Simulation summary

According to DFT-PBEsol, Cr4ZnSiC2 (space group No. 187) ((0001) in-plane biaxial strain of +1.6%) has a density of states N(E) averaged over approximately EF ± 0.2 eV of 0.715 states/eV per atom, a strain energy Es of 5.175 meV per atom and a ⟨σ∥⟩ (tension positive) of 5.391 GPa.
According to DFT-PBE, MgCd3Zn2S6 (space group No. 156) (uniaxial [1-100] strain of +0.75%) has a V/N of 23.5 Å^3/atom.
According to DFT-r2SCAN, Na2VF6 (space group P-31m) (remark: doubtful: it includes the strain energy of another functional's geometry) has a relative total energy (P-3m1 phase taken as zero) of -52.67 meV per atom.
According to DFT-PBEsol, Si4C3Ge (space group P-4m2) has a ΔHf of 0.06 eV/atom.